First-principles data

In$_{0.3125}$Al$_{0.5625}$Ga$_{0.125}$N/gallium nitride heterostructure grown on GaN(0001); HSE06 with spin–orbit coupling (remark: the electron barrier from the first layer into the second missed its lab check); computed first layer's gap: 2.989 eV